Computed values

We ran an optimally tuned hybrid with spin-orbit coupling on CuGa2F7 (C2/c) and found that its theoretical band gap is 5.39 eV.
When PbSe3 (P21/m) is calculated with hybrid DFT (HSE06), the theoretical band gap is 0.48 eV.